Calculated properties

Compound, Symmetry, System, Functional, Mean lattice thermal conductivity at 300 K by the Boltzmann equation in HSE06 [W/(m K)], Lattice thermal conductivity in its worst direction at 300 K by the Boltzmann equation in HSE06 [W/(m K)], Ratio of the best direction's lattice thermal conductivity to the worst's at 300 K by the Boltzmann equation in HSE06, "Mean width of the phonons, as a share of their frequency, at 300 K by the Boltzmann equation in HSE06 [%]", Share of the lattice thermal conductivity that is tunnelling between modes at 300 K by the Boltzmann equation in HSE06 [%]
CuInSeS, I212121, temperature: 300, Boltzmann equation in the hybrid HSE06, 5.74, 5.58, 1.06, 2.83, 1.85